Computed values

Within DFT (r2SCAN), C on Si's site in ZrSi (Cmcm) (remark: not checked against measurements) is found to have a formation energy above that of the most favorable C site, at the Zr-rich extreme where the formation energy of a native defect falls to zero of 0.00 eV, a formation energy above that of the most favorable C site, at the Si-rich extreme where the formation energy of a native defect falls to zero of 1.88 eV and an E_f − E_f,min for C sites at mid-range chemical potentials of 0.00 eV.

Within DFT (r2SCAN), the point defect C(Si) in cubic CoSi (P213) (remark: not checked against measurements) is found to have a formation energy above that of the most favorable C site, at the Co-rich extreme where the formation energy of a native defect falls to zero of 0.00 eV, a formation energy above that of the most favorable C site, at the Si-rich extreme where the formation energy of a native defect falls to zero of 0.63 eV and an E_f − E_f,min for C sites at mid-range chemical potentials of 0.00 eV.